DFT results

SiO2/4H-SiC (polar faces), C dangling bond (backed by three Si) (charge 0; spin moment 1 μB; 0.9 Å into the 4H-SiC from the interface at the C face (000-1) of 4H-SiC; nearest its centre are C at 0.0 Å, Si at 1.8 Å and Si at 1.8 Å) in a stack by PBEsol on HSE06 geometries (remark: atoms' shifts narrowly missed their lab check; one small model of the interface) => initial-state shift in the 1s binding energy of one carbon atom caused by the defect centered 0.0 Å away 0.47 eV, defect-induced ΔEB(Si 2p) (initial state, averaged over 3 atoms 1.8 Å from the defect center) -0.05 eV, defect-induced ΔEB(C 1s) (initial state, averaged over 3 atoms 2.9 Å from the defect center) 0.05 eV, initial-state shift in the 1s binding energy of one carbon atom caused by the defect centered 3.0 Å away -0.01 eV, initial-state shift in the 1s binding energy of one oxygen atom caused by the defect centered 3.1 Å away -0.03 eV, defect-induced ΔEB(C 1s) (initial state, averaged over 5 atoms 3.1 Å from the defect center) -0.01 eV